CuRh<sub>2</sub>Sb in I4/mmm, #139 by r2SCAN+rVV10 -> average volume per atom 14.4 Å3/atom
ReTa<sub>2</sub>B<sub>2</sub> in P4/mbm, #127 by DFT-r2SCAN -> average volume per atom 11.9 Å3/atom
Ga<sub>2</sub>InS<sub>3</sub> in Cm, #8 by DFT-HSE06 -> average volume per atom 26.1 Å3/atom
RbMgBO3 in P213 by r2SCAN+rVV10 -> average volume per atom 13.7 Å3/atom